First-principles data

| formula | system | theory | remark | result |
|---|---|---|---|---|
| the third transition state in the aqueous cleavage of the Si-O bond of Si(OPO(OH)2)(OSiH3)2-OSiH3 (a cluster model of SiO2) by acid hydrolysis with H3O⁺ | 3 further explicit waters, etchant at 1 mol/L, associative path; at this point: Si-O breaks and H transfer | ωB97M-V/SMD//B3LYP-D4 | - | Wiberg index of the scissile Si–O bond to the leaving group 0.30; IAO-derived charge of the silicon center 1.90 e; q_IAO(leaving O) -0.83 e |
| the third intermediate in the aqueous cleavage of the Si-O bond of Si(OSiH3)F2-OSiH3 (a cluster model of SiO2) by water (helped by ethylenediamine) | 3 further explicit waters, etchant at 1 mol/L, associative path; at this point: adduct | ωB97M-V/SMD//B3LYP-D4 | - | Wiberg index of the scissile Si–O bond to the leaving group 0.67; IAO-derived charge of the silicon center 1.89 e; q_IAO(leaving O) -1.02 e |
| second transition state in the aqueous cleavage of the Si-O bond of SiF3-OAs(OH)2 (a cluster model of arsenic-doped oxide) by HF with H3O⁺ | 3 further explicit waters, etchant at 1 mol/L, its parts already together, associative path; at this point: 2 H transfers | ωB97M-V/SMD//B3LYP-D4 | - | Wiberg index of the scissile Si–O bond to the leaving group 0.61; IAO-derived charge of the silicon center 2.06 e; q_IAO(leaving O) -0.84 e |
| fourth transition state in the aqueous cleavage of the Si-O bond of Si(OSiH3)3-OH (a cluster model of SiO2) by HF with H3PO4 | 3 further explicit waters, etchant at 1 mol/L, its parts already together, associative path; at this point: Si-O breaks | ωB97M-V/SMD//B3LYP-D4 | - | Wiberg index of the scissile Si–O bond to the leaving group 0.22; IAO-derived charge of the silicon center 1.94 e; q_IAO(leaving O) -0.70 e |
| first intermediate on the reaction path for Si–O cleavage by HF2⁻(aq) in SiO2 modeled as the SiF3-OSi(OH)3 cluster | 3 further explicit waters, etchant at 1 mol/L, associative path; at this point: adduct | ωB97M-V/SMD//B3LYP-D4 | - | Wiberg index of the scissile Si–O bond to the leaving group 0.69; IAO-derived charge of the silicon center 2.06 e; q_IAO(leaving O) -1.03 e |
| first TS in the Si-O bond-breaking reaction of OH⁻(aq) with the SiO2 model cluster Si(OH)2F-OSiH3 | 1 further explicit water, etchant at 1 mol/L, associative path; at this point: Si-O forms and H transfer | ωB97M-V/SMD//B3LYP-D4 | - | Wiberg index of the scissile Si–O bond to the leaving group 0.70; IAO-derived charge of the silicon center 1.95 e; q_IAO(leaving O) -1.02 e; WBI of the forming Si–O bond 0.18 |
| first saddle point on the reaction path for Si–O bond rupture by H3PO4 in water-solvated Si(OH)2F-OSiH3 (cluster model for SiO2) | 3 further explicit waters, etchant at 1 mol/L, associative path; at this point: Si-O forms | ωB97M-V/SMD//B3LYP-D4 | - | Wiberg index of the scissile Si–O bond to the leaving group 0.74; IAO-derived charge of the silicon center 1.97 e; q_IAO(leaving O) -1.01 e; WBI of the forming Si–O bond 0.19 |
| second transition state in the aqueous cleavage of the Si-O bond of Si(OSiH3)2(NH2)-OSiH3 (a cluster model of silicon oxynitride) by H3PO4 | 3 further explicit waters, etchant at 1 mol/L, associative path; at this point: Si-O forms | ωB97M-V/SMD//B3LYP-D4 | - | Wiberg index of the scissile Si–O bond to the leaving group 0.63; IAO-derived charge of the silicon center 1.84 e; q_IAO(leaving O) -1.01 e; WBI of the forming Si–O bond 0.07 |
| the first intermediate in the aqueous cleavage of the Si-O bond of SiH-O at a corner of the cage Si4O6, whose other corners bear H (a cluster model of hydrogen silsesquioxane) by OH⁻ | 3 further explicit waters, etchant at 1 mol/L, associative path; at this point: adduct | ωB97M-V/SMD//B3LYP-D4 | - | Wiberg index of the scissile Si–O bond to the leaving group 0.56; IAO-derived charge of the silicon center 1.59 e; q_IAO(leaving O) -1.03 e |
| second transition state in the aqueous cleavage of the Si-O bond of Si(OH)3-OAl(OH)3⁻ (a cluster model of a silicate of Al) by HF with H3O⁺ | 3 further explicit waters, etchant at 1 mol/L, its parts already together, associative path; at this point: 2 H transfers | ωB97M-V/SMD//B3LYP-D4 | - | Wiberg index of the scissile Si–O bond to the leaving group 0.73; IAO-derived charge of the silicon center 1.90 e; q_IAO(leaving O) -1.07 e |
| third transition state in the aqueous cleavage of the Si-O bond of Si(OH)F2-OSi(OH)3 (a cluster model of SiO2) by acid hydrolysis with H3O⁺ | 3 further explicit waters, etchant at 1 mol/L, associative path; at this point: H transfer | ωB97M-V/SMD//B3LYP-D4 | - | Wiberg index of the scissile Si–O bond to the leaving group 0.37; IAO-derived charge of the silicon center 2.00 e; q_IAO(leaving O) -0.87 e |
| first transition state in the aqueous cleavage of the Si-O bond of Si(OH)2-O in the ring Si(OH)2O(Si(OH)2O) (a cluster model of strained SiO2) by H3PO4 | 3 further explicit waters, etchant at 1 mol/L, associative path; at this point: Si-O forms | ωB97M-V/SMD//B3LYP-D4 | a structure keeps a stray imaginary mode | Wiberg index of the scissile Si–O bond to the leaving group 0.62; IAO-derived charge of the silicon center 1.94 e; q_IAO(leaving O) -1.02 e; WBI of the forming Si–O bond 0.05 |
| first transition state in the aqueous cleavage of the Si-O bond of Si(NHSiH3)2(OH)-OSiH3 (a cluster model of silicon oxynitride) by HF with H3O⁺ | 3 further explicit waters, etchant at 1 mol/L, its parts already together, associative path; at this point: Si-F forms and H transfer | ωB97M-V/SMD//B3LYP-D4 | - | Wiberg index of the scissile Si–O bond to the leaving group 0.74; IAO-derived charge of the silicon center 1.85 e; q_IAO(leaving O) -1.00 e; WBI of the forming Si–F bond 0.08 |
| second transition state in the aqueous cleavage of the Si-O bond of Si(NHSiH3)(OSiH3)(OH)-OSiH3 (a cluster model of silicon oxynitride) by OH⁻ | 3 further explicit waters, etchant at 1 mol/L, associative path; at this point: Si-O breaks | ωB97M-V/SMD//B3LYP-D4 | - | Wiberg index of the scissile Si–O bond to the leaving group 0.21; IAO-derived charge of the silicon center 1.83 e; q_IAO(leaving O) -1.03 e |
| first transition state in the aqueous cleavage of the Si-O bond of Si(OH)2F-OSiH3 (a cluster model of SiO2) by acid hydrolysis with H3O⁺ | 4 further explicit waters, etchant at 1 mol/L, associative path; at this point: Si-O forms | ωB97M-V/SMD//B3LYP-D4 | - | Wiberg index of the scissile Si–O bond to the leaving group 0.73; IAO-derived charge of the silicon center 1.97 e; q_IAO(leaving O) -1.02 e; WBI of the forming Si–O bond 0.19 |
| third intermediate in the aqueous cleavage of the Si-O bond of Si(OSiH3)(OH)2-OSiH3 (a cluster model of SiO2) by HF with HCl | 3 further explicit waters, etchant at 1 mol/L, its parts already together, associative path; at this point: adduct | ωB97M-V/SMD//B3LYP-D4 | - | Wiberg index of the scissile Si–O bond to the leaving group 0.33; IAO-derived charge of the silicon center 1.93 e; q_IAO(leaving O) -0.83 e; Wiberg index of the Si–F bond just formed 0.54 |
| the second intermediate in the aqueous cleavage of the Si-O bond of SiF3-OSi(CH3)3 (a cluster model of a silylated oxide or low-k film) by water | 3 further explicit waters, in pure water, associative path; at this point: adduct | ωB97M-V/SMD//B3LYP-D4 | - | Wiberg index of the scissile Si–O bond to the leaving group 0.69; IAO-derived charge of the silicon center 2.00 e; q_IAO(leaving O) -1.00 e |
| transition state in the aqueous cleavage of the Si-O bond of Si(CH3)3-OSi(CH3)3 by water | 3 further explicit waters, in pure water, direct path with no adduct; at this point: Si-O forms, Si-O breaks and 4 H transfers | ωB97M-V/SMD//B3LYP-D4 | - | Wiberg index of the scissile Si–O bond to the leaving group 0.42; IAO-derived charge of the silicon center 1.50 e; q_IAO(leaving O) -0.98 e; WBI of the forming Si–O bond 0.44 |
| the intermediate in the aqueous cleavage of the Si-O bond of Si(OH)3-OSiH3 (a cluster model of SiO2) by H2SO4 | 3 further explicit waters, etchant at 1 mol/L, its parts already together, associative path; at this point: adduct | ωB97M-V/SMD//B3LYP-D4 | - | Wiberg index of the scissile Si–O bond to the leaving group 0.37; IAO-derived charge of the silicon center 1.87 e; q_IAO(leaving O) -0.82 e |
| second intermediate in the aqueous cleavage of the Si-O bond of SiF3-OB(OH)2 (a cluster model of borosilicate glass) by water | 3 further explicit waters, in pure water, associative path; at this point: adduct | ωB97M-V/SMD//B3LYP-D4 | - | Wiberg index of the scissile Si–O bond to the leaving group 0.64; IAO-derived charge of the silicon center 2.01 e; q_IAO(leaving O) -0.87 e |
| second transition state in the aqueous cleavage of the Si-O bond of Si(CH3)(OH)2-OSi(OH)3 (a cluster model of a low-k organosilicate) by acid hydrolysis with H3O⁺ | 3 further explicit waters, etchant at 1 mol/L, associative path; at this point: Si-O breaks and H transfer | ωB97M-V/SMD//B3LYP-D4 | - | Wiberg index of the scissile Si–O bond to the leaving group 0.24; IAO-derived charge of the silicon center 1.80 e; q_IAO(leaving O) -0.86 e |
| the first transition state in the aqueous cleavage of the Si-O bond of Si(OH)2F-OSi(OH)3 (a cluster model of SiO2) by HF2⁻ | 3 further explicit waters, etchant at 1 mol/L, associative path; at this point: Si-F forms and H transfer | ωB97M-V/SMD//B3LYP-D4 | - | Wiberg index of the scissile Si–O bond to the leaving group 0.70; IAO-derived charge of the silicon center 1.97 e; q_IAO(leaving O) -1.02 e; WBI of the forming Si–F bond 0.20 |
| fourth transition state in the aqueous cleavage of the Si-O bond of Si(OH)2-O in the ring Si(OH)2O(SiH2O) (a cluster model of strained SiO2) by OH⁻ | 3 further explicit waters, etchant at 1 mol/L, associative path; at this point: Si-O breaks | ωB97M-V/SMD//B3LYP-D4 | - | Wiberg index of the scissile Si–O bond to the leaving group 0.29; IAO-derived charge of the silicon center 1.87 e; q_IAO(leaving O) -1.06 e |
| intermediate formed during Si–O scission of Si(OH)3-OSi(OH)3 (SiO2 model cluster) by OH⁻ in water | 4 further explicit waters, etchant at 1 mol/L, associative path; at this point: adduct | ωB97M-V/SMD//B3LYP-D4 | - | Wiberg index of the scissile Si–O bond to the leaving group 0.64; IAO-derived charge of the silicon center 1.87 e; q_IAO(leaving O) -1.03 e |